Calculated properties

Within DFT-r2SCAN, ScRh₃ (111) in Pm-3m (6.7 Å film) is found to have a mean distance to the closest neighbouring atom of 2.697 Å, a vertical distance between the film's topmost and bottommost nuclei of 4.481 Å and a minimum interatomic distance of 2.687 Å.
Within DFT-r2SCAN, SrNiGeN (100) in P4/nmm (5.6 Å film) is found to have a mean distance to the closest neighbouring atom of 2.098 Å, a vertical distance between the film's topmost and bottommost nuclei of 4.178 Å and a minimum interatomic distance of 1.773 Å.
α-Li₂O (311) (5.5 Å film) was studied in DFT-HSE06, where its mean distance to the closest neighbouring atom equals 1.765 Å, its vertical distance between the film's topmost and bottommost nuclei equals 4.606 Å and its minimum interatomic distance equals 1.680 Å.
Within DFT-r2SCAN, Ti₅Si (10-10) in R32 (4.3 Å film) is found to have a mean distance to the closest neighbouring atom of 2.520 Å, a vertical distance between the film's topmost and bottommost nuclei of 3.208 Å and a minimum interatomic distance of 2.373 Å.
Within DFT-r2SCAN, In₅PAs₃Sb (010) in Imm2 (8.7 Å film) is found to have a mean distance to the closest neighbouring atom of 2.623 Å, a vertical distance between the film's topmost and bottommost nuclei of 7.519 Å and a minimum interatomic distance of 2.528 Å.
Ca₂LaAg₂Ge₂ (11-20) in R-3m (11.4 Å film) was studied in DFT-r2SCAN, where its mean distance to the closest neighbouring atom equals 2.824 Å, its vertical distance between the film's topmost and bottommost nuclei equals 9.839 Å and its minimum interatomic distance equals 2.600 Å.
The (100) surface of LaIr2In2 in I4/mmm (8.6 Å film) was studied in DFT-r2SCAN, where its mean distance to the closest neighbouring atom equals 2.671 Å, its vertical distance between the film's topmost and bottommost nuclei equals 6.881 Å and its minimum interatomic distance equals 2.417 Å.
A (001)-oriented film of Pb₈Te (about 10 Å thick, with Sn for the outermost Pb) was studied in DFT-PBEsol, where its mean distance to the closest neighbouring atom equals 3.187 Å, its distance between the outermost atomic planes equals 7.497 Å and its separation between a replacement atom and the closest atom in the rest of the thin film equals 3.175 Å.
Within DFT-PBEsol, LaSb₂ (100) in P4/nmm (9.0 Å film) is found to have a mean distance to the closest neighbouring atom of 3.144 Å, a vertical distance between the film's topmost and bottommost nuclei of 7.180 Å and a minimum interatomic distance of 2.997 Å.
Within DFT-r2SCAN, Nb (10-10) in P6₃/mmc (9.4 Å film) is found to have a mean distance to the closest neighbouring atom of 2.722 Å, a vertical distance between the film's topmost and bottommost nuclei of 8.012 Å and a minimum interatomic distance of 2.430 Å.
LiFeAl₂O₆ (010) in C2/m (12.6 Å film) was studied in DFT-HSE06 (remark: not the ground state), where its mean distance to the closest neighbouring atom equals 1.847 Å, its vertical distance between the film's topmost and bottommost nuclei equals 11.11 Å and its minimum interatomic distance equals 1.757 Å.
HfNb₂MoC₄ (010) in C2/m (4.7 Å film) was studied in DFT-r2SCAN, where its mean distance to the closest neighbouring atom equals 2.126 Å, its vertical distance between the film's topmost and bottommost nuclei equals 3.215 Å and its minimum interatomic distance equals 2.079 Å.
Sc₂PBi (11-20) in P6₃/mmc (5.7 Å film) was studied in DFT-r2SCAN, where its mean distance to the closest neighbouring atom equals 2.649 Å, its vertical distance between the film's topmost and bottommost nuclei equals 4.660 Å and its minimum interatomic distance equals 2.525 Å.
Within DFT-PBEsol, a (001)-oriented film of AuBiTe (about 10 Å thick (on the ordered crystal's own axes), with As for the outermost Bi) is found to have a mean distance to the closest neighbouring atom of 2.710 Å, a distance between the outermost atomic planes of 8.372 Å and a separation between a replacement atom and the closest atom in the rest of the thin film of 2.573 Å.
HgZn₂SSe₂ (100) in I-4m2 (4.0 Å film) was studied in DFT-HSE06, where its mean distance to the closest neighbouring atom equals 2.362 Å, its vertical distance between the film's topmost and bottommost nuclei equals 3.497 Å and its minimum interatomic distance equals 2.247 Å.
Within r2SCAN+rVV10, a sheet of CoPS3 in C2/m (1 layer) is found to have a mean distance to the closest neighbouring atom of 2.115 Å, a distance between the outermost atomic planes of 2.816 Å and a cell length a of 5.728 Å.
A (001)-oriented film of TaNb₂ (about 10 Å thick, with Ni for the outermost Nb) was studied in DFT-PBEsol, where its mean distance to the closest neighbouring atom equals 2.643 Å, its distance between the outermost atomic planes equals 7.153 Å and its separation between a replacement atom and the closest atom in the rest of the thin film equals 2.571 Å.
Within r2SCAN+D3(BJ), a 2D slab of Ti₂PS₂ in R-3m (2 layers) is found to have a mean distance to the closest neighbouring atom of 2.429 Å, a distance between the outermost atomic planes of 14.31 Å and an average interlayer distance d of 8.583 Å.
A sheet of Sn2Ge2S3Se5 in Pm (1 layer) was studied in HSE06+D3, where its mean distance to the closest neighbouring atom equals 2.498 Å, its distance between the outermost atomic planes equals 3.071 Å, its cell length a equals 6.297 Å and its lattice constant b equals 7.272 Å.
Within DFT-r2SCAN, Fe₃Al₂Ge (10-10) in P6₃/mmc (8.4 Å film) is found to have a mean distance to the closest neighbouring atom of 2.456 Å, a vertical distance between the film's topmost and bottommost nuclei of 7.162 Å and a minimum interatomic distance of 2.248 Å.
The (110) surface of MgZn2Te3 in C2221 (5.9 Å film) was studied in DFT-HSE06, where its mean distance to the closest neighbouring atom equals 2.630 Å, its vertical distance between the film's topmost and bottommost nuclei equals 4.892 Å and its minimum interatomic distance equals 2.588 Å.
Within DFT-r2SCAN, the (10-10) surface of Mg3La3PdIn2 in P-62m (13.2 Å film) is found to have a mean distance to the closest neighbouring atom of 2.995 Å, a vertical distance between the film's topmost and bottommost nuclei of 11.74 Å and a minimum interatomic distance of 2.912 Å.
A (0001)-oriented film of Fe₂Co₃ (about 10 Å thick ({111} on the underlying cubic axes), with Mn for the outermost Fe) was studied in DFT-PBEsol (remark: doubtful), where its mean distance to the closest neighbouring atom equals 2.382 Å, its distance between the outermost atomic planes equals 7.802 Å and its separation between a replacement atom and the closest atom in the rest of the thin film equals 2.364 Å.
VIrCuGa (110) in F-43m (18.9 Å film) was studied in DFT-PBEsol, where its mean distance to the closest neighbouring atom equals 2.523 Å, its vertical distance between the film's topmost and bottommost nuclei equals 17.09 Å and its minimum interatomic distance equals 2.439 Å.
MgNi₂P₂ (100) in I4/mmm (5.7 Å film) was studied in DFT-r2SCAN, where its mean distance to the closest neighbouring atom equals 2.292 Å, its vertical distance between the film's topmost and bottommost nuclei equals 4.083 Å and its minimum interatomic distance equals 2.142 Å.
The (10-10) surface of MgSc2Pd3 in P-3m1 (7.9 Å film) was studied in DFT-r2SCAN, where its mean distance to the closest neighbouring atom equals 2.701 Å, its vertical distance between the film's topmost and bottommost nuclei equals 6.575 Å and its minimum interatomic distance equals 2.627 Å.
Ca₅Ag₄Zn (101) in P4/mmm (3.6 Å film) was studied in DFT-r2SCAN, where its mean distance to the closest neighbouring atom equals 2.898 Å, its vertical distance between the film's topmost and bottommost nuclei equals 3.470 Å and its minimum interatomic distance equals 2.567 Å.
Within DFT-r2SCAN, HfIrSn (110) in F-43m (6.7 Å film) is found to have a mean distance to the closest neighbouring atom of 2.643 Å, a vertical distance between the film's topmost and bottommost nuclei of 4.800 Å and a minimum interatomic distance of 2.573 Å.
Pt₇Cu₅ (010) in C2/m (8.1 Å film) was studied in DFT-r2SCAN, where its mean distance to the closest neighbouring atom equals 2.582 Å, its vertical distance between the film's topmost and bottommost nuclei equals 6.636 Å and its minimum interatomic distance equals 2.517 Å.
Within DFT-r2SCAN, TiNb₂Si₂ (101) in P4/mbm (9.2 Å film) is found to have a mean distance to the closest neighbouring atom of 2.506 Å, a vertical distance between the film's topmost and bottommost nuclei of 8.550 Å and a minimum interatomic distance of 2.377 Å.
Zn₂HfO₄ (010) in Pbam (9.6 Å film) was studied in DFT-r2SCAN, where its mean distance to the closest neighbouring atom equals 1.939 Å, its vertical distance between the film's topmost and bottommost nuclei equals 7.516 Å and its minimum interatomic distance equals 1.870 Å.
Within DFT-r2SCAN, Y₂AuZn (110) in Fm-3m (7.5 Å film) is found to have a mean distance to the closest neighbouring atom of 3.016 Å, a vertical distance between the film's topmost and bottommost nuclei of 5.265 Å and a minimum interatomic distance of 2.875 Å.